According to GGA-PBEsol, ordered HfTe1.5Se2.5 (Pm) has a formation energy per atom of -0.68 eV atom⁻¹. At the r2SCAN+SOC level, Sc4InGaN2 (P-6m2) (remark: doubtful: it includes the strain energy of another functional's geometry) shows a formation energy per atom of -1.36 eV atom⁻¹. According to r²SCAN, Pt2YSrP2 (P-3m1) has a formation energy per atom of -1.41 eV atom⁻¹. At the GGA-PBEsol level, Sc2BiSbO8 (Immm) shows a formation energy per atom of -2.20 eV atom⁻¹.